First-principles data

HSE06 run on C-type yttrium(III) oxide, sulfur diffusing interstitially, path: the lowest for long-range travel, charge +2 (remark: not checked against measurements) finished: lowest principal component of the activation elastic dipole tensor, transition state minus the orientation average of the ground state (positive if the crystal expands) = -11.6 eV, intermediate principal component of the activation elastic dipole, saddle point minus orientation-averaged ground state (positive if it expands the crystal) = -2.1 eV, ΔP_max, largest principal elastic dipole of the transition state after subtracting the orientation-averaged ground-state dipole (positive for dilatation of the crystal) = 10.9 eV
PBEsol run on zinc-blende boron nitride, tantalum diffusing interstitially, path: the lowest for long-range travel, charge +2 (remark: not checked against measurements) finished: lowest principal component of the activation elastic dipole tensor, transition state minus the orientation average of the ground state (positive if the crystal expands) = -28.1 eV, intermediate principal component of the activation elastic dipole, saddle point minus orientation-averaged ground state (positive if it expands the crystal) = 15.0 eV, ΔP_max, largest principal elastic dipole of the transition state after subtracting the orientation-averaged ground-state dipole (positive for dilatation of the crystal) = 19.1 eV
RPBE run on rock-salt titanium(III) nitride, vacancy-assisted diffusion of substitutional nickel on titanium sites, path: the lowest for long-range travel (remark: not checked against measurements) finished: lowest principal component of the activation elastic dipole tensor, transition state minus the orientation average of the ground state (positive if the crystal expands) = 0.0 eV, intermediate principal component of the activation elastic dipole, saddle point minus orientation-averaged ground state (positive if it expands the crystal) = 8.4 eV, ΔP_max, largest principal elastic dipole of the transition state after subtracting the orientation-averaged ground-state dipole (positive for dilatation of the crystal) = 17.7 eV
HSE06 run on zinc-blende gallium monoarsenide (F-43m), silicon diffusing interstitially, path: the lowest for long-range travel, charge 0 (remark: a rival form or path lies close; the same calculation in r2SCAN missed its lab check) finished: lowest principal component of the activation elastic dipole tensor, transition state minus the orientation average of the ground state (positive if the crystal expands) = -3.1 eV, intermediate principal component of the activation elastic dipole, saddle point minus orientation-averaged ground state (positive if it expands the crystal) = -2.2 eV, ΔP_max, largest principal elastic dipole of the transition state after subtracting the orientation-averaged ground-state dipole (positive for dilatation of the crystal) = 2.0 eV